| Crystal | Space group | System | Theory | Remark | Result |
|---|---|---|---|---|---|
| Al8Ge | I4/mmm | interstitial O | r2SCAN | sensitive to the k-mesh | binding energy for single-O insertion 3.69 eV |
| WC-type NbN | No. 187 | interstitial oxygen | r2SCAN | - | binding energy for single-O insertion -0.08 eV; change in cell volume induced by one extra oxygen atom 10.3 Å^3; change in total cell magnetisation on addition of one oxygen atom 0.00 μ_B |
| V3SiC2 | No. 194 | interstitial oxygen | r2SCAN | - | binding energy for single-O insertion 2.21 eV; change in cell volume induced by one extra oxygen atom 6.0 Å^3; change in total cell magnetisation on addition of one oxygen atom 0.00 μ_B |
| Sc5As4Te | No. 71 | interstitial oxygen | LDA | - | binding energy for single-O insertion 2.44 eV; change in cell volume induced by one extra oxygen atom 10.9 Å^3; change in total cell magnetisation on addition of one oxygen atom 0.00 μ_B |
| Hf5Sc | No. 189 | interstitial oxygen | r2SCAN | - | binding energy for single-O insertion 5.94 eV; change in cell volume induced by one extra oxygen atom 2.5 Å^3; change in total cell magnetisation on addition of one oxygen atom 0.00 μ_B |
| Ti3Ga2N | P4132 | interstitial O | r2SCAN | - | binding energy for single-O insertion 2.33 eV; change in cell volume induced by one extra oxygen atom 10.1 Å^3; change in total cell magnetisation on addition of one oxygen atom 0.00 μ_B |
| Mg5Pr | No. 191 | interstitial oxygen | r2SCAN | 4f moments left out | binding energy for single-O insertion 4.49 eV; change in cell volume induced by one extra oxygen atom -1.4 Å^3; change in total cell magnetisation on addition of one oxygen atom 0.00 μ_B |
| V2NbC2 | No. 166 | interstitial oxygen | r2SCAN | - | binding energy for single-O insertion 2.27 eV; change in cell volume induced by one extra oxygen atom 3.7 Å^3; change in total cell magnetisation on addition of one oxygen atom 0.00 μ_B |
| TiZrN | No. 59 | interstitial oxygen | r2SCAN | - | binding energy for single-O insertion 5.34 eV; change in cell volume induced by one extra oxygen atom -2.1 Å^3; change in total cell magnetisation on addition of one oxygen atom 0.00 μ_B |
| Ti2C | No. 227 | interstitial oxygen | r2SCAN | - | binding energy for single-O insertion 6.23 eV; change in cell volume induced by one extra oxygen atom -1.6 Å^3; change in total cell magnetisation on addition of one oxygen atom 0.00 μ_B |
| Ti4HfN4 | No. 87 | interstitial oxygen | r2SCAN | with one N atom pushed out of its site, with the framework broken | binding energy for single-O insertion 4.88 eV |
| Ni3ScAs2 | No. 12 | interstitial oxygen | LDA | - | binding energy for single-O insertion 1.89 eV; change in cell volume induced by one extra oxygen atom 8.3 Å^3; change in total cell magnetisation on addition of one oxygen atom 0.00 μ_B |
| MnP-type NiSi | - | interstitial oxygen | r2SCAN | - | binding energy for single-O insertion 0.04 eV; change in cell volume induced by one extra oxygen atom 10.8 Å^3; change in total cell magnetisation on addition of one oxygen atom 0.00 μ_B |
| Mo3In2O12 | No. 60 | oxygen interstitial | r2SCAN | - | binding energy for single-O insertion -1.06 eV; change in cell volume induced by one extra oxygen atom -36.2 Å^3; change in total cell magnetisation on addition of one oxygen atom 0.00 μ_B |
| Pt13B2 | No. 2 | interstitial oxygen | r2SCAN | - | binding energy for single-O insertion -0.73 eV; change in cell volume induced by one extra oxygen atom 10.3 Å^3; change in total cell magnetisation on addition of one oxygen atom 0.00 μ_B |
| Ti5Si3 | No. 193 | interstitial oxygen | r2SCAN | - | binding energy for single-O insertion 5.74 eV; change in cell volume induced by one extra oxygen atom -2.8 Å^3; change in total cell magnetisation on addition of one oxygen atom 0.00 μ_B |
| Mn2EuO5 | No. 55 | oxygen interstitial | r2SCAN | - | binding energy for single-O insertion -0.67 eV; change in cell volume induced by one extra oxygen atom 7.6 Å^3; change in total cell magnetisation on addition of one oxygen atom 0.00 μ_B; magnitude of the relaxation volume of a single O interstitial 7.57 Å^3 |
| FeThAsN | No. 129 | interstitial oxygen | r2SCAN | may include the filling of a band | binding energy for single-O insertion 1.27 eV |
| monoclinic Nb6C5 | - | interstitial oxygen | r2SCAN | - | binding energy for single-O insertion 2.97 eV; change in cell volume induced by one extra oxygen atom 2.1 Å^3; change in total cell magnetisation on addition of one oxygen atom 0.00 μ_B |
| NiZr3As2 | No. 62 | interstitial oxygen | r2SCAN | - | binding energy for single-O insertion 4.73 eV; change in cell volume induced by one extra oxygen atom 5.9 Å^3; change in total cell magnetisation on addition of one oxygen atom 0.00 μ_B |
| YSi3 | I4/mmm | interstitial O | r2SCAN | - | binding energy for single-O insertion 3.57 eV; change in cell volume induced by one extra oxygen atom 10.7 Å^3; change in total cell magnetisation on addition of one oxygen atom 0.00 μ_B |
| Ti3Al5 | Pmmm | interstitial O | r2SCAN | - | binding energy for single-O insertion 3.63 eV; change in cell volume induced by one extra oxygen atom 5.6 Å^3; change in total cell magnetisation on addition of one oxygen atom 0.00 μ_B |
| Hf5Si4 | No. 92 | interstitial oxygen | r2SCAN | - | binding energy for single-O insertion 3.38 eV; change in cell volume induced by one extra oxygen atom 8.3 Å^3; change in total cell magnetisation on addition of one oxygen atom 0.00 μ_B |
| MgHg3Te4 | P-43m | interstitial O | r²SCAN+rVV10 | - | binding energy for single-O insertion 1.07 eV; change in cell volume induced by one extra oxygen atom -3.1 Å^3; change in total cell magnetisation on addition of one oxygen atom 0.00 μ_B |